full matrix elements in PBEsol, on HSE06's bands gives AgMg2AlTe4 in I-42m, No. 121 (carriers: holes) a hole mobility from full matrix elements of 65 cm²/(V s).
full matrix elements in PBEsol, on HSE06's bands predicts that Bi2O2S in Pnnm, No. 58 (carriers: holes) has a hole mobility from full matrix elements of 18 cm²/(V s).